Calculated properties

formula	system	method	remark	result
an adlayer of atomic Rh on Rh(100)	1.16 nm² cell	rev-vdW-DF2	lies above a mixture of thinner and denser layers in rev-vdW-DF2	work function Φ at 8.6 nm⁻² 5.09 eV; Δq_Bader per adsorbate (mean, negative for electron gain) at 8.6 nm⁻² -0.05 e; work function Φ at 10.3 nm⁻² 5.11 eV; Δq_Bader per adsorbate (mean, negative for electron gain) at 10.3 nm⁻² -0.05 e; work function Φ at 12.0 nm⁻² 5.21 eV; Δq_Bader per adsorbate (mean, negative for electron gain) at 12.0 nm⁻² -0.04 e
NH/Ir(100)	lateral cell area: 1.19 nm²	rev-vdW-DF2	the surface itself rearranges; lies above a mixture of thinner and denser layers in rev-vdW-DF2	work function Φ at 9.2 nm⁻² 2.99 eV; Δq_Bader per adsorbate (mean, negative for electron gain) at 9.2 nm⁻² -0.58 e